## an O vacancy holding two H in amorphous InGaZnO4 of low density (5.24 g/cm³), mean over sites
HSE06 (relaxed in HSE06) + transition-state theory with r2SCAN prefactors results
remark: a learned potential made the glass; not checked against measurements
log10(Γ/s⁻¹) of the minimum-barrier 2 H(metal) → H(metal) + hydroxyl transition, q = 0, T = 100 °C: -7.3
log10(Γ/s⁻¹) of the minimum-barrier 2 H(metal) → H(metal) + hydroxyl transition, q = 0, T = 250 °C: -1.4
log10(Γ/s⁻¹) of the minimum-barrier 2 H(metal) → H(metal) + hydroxyl transition, q = 0, T = 400 °C: 2.0